La2W4SiGe3C2 in No. 107, uniaxial [110] strain of -1.6%; PET-MAD-S 1.6 (machine-learned potential); E_strain 5.001 meV/atom; tension-positive uniaxial stress -6.096 GPa
Al4As3Sb in Pmm2, +1% biaxial strain in the (001) plane; PBEsol (remark: without LO-TO splitting); highest-frequency Γ mode without LO–TO splitting 364 cm-1
BeZn2STeSe in No. 5; WC (remark: doubtful: it includes the strain energy of another functional's geometry); mixing enthalpy with respect to Imm2 BeZn2SSe2 and Imm2 BeZn2STe2 8.466 meV/atom
KBr2 in R-3m; PBEsol; lowest optical phonon frequency at Γ (imaginary shown as negative) 22.80 cm-1; mean high-frequency relative permittivity 3.386; direction-averaged n(0) 1.840; extraordinary minus ordinary refractive index 0.974
Pt6Ge2S in P-62m; PBEsol; compression modulus 167 GPa
Au2Na5Ag in No. 115; PBEsol; isotropic aggregate VS 1.297 km/s; Debye temperature from elastic constants 155.8 K
stannite-type CuMn2InSe4 in No. 121, (001) in-plane biaxial strain of -1.5%; HSE06; computed smallest direct gap 1.909 eV; highest spin magnetic moment among all atomic sites 4.502 μ_B; E_strain 1.879 meV/atom; average of the two in-plane principal stresses (tension taken as positive) -0.816 GPa
Ga7P2As3Sb2 in No. 160; HSEsol; computed smallest direct gap 0.259 eV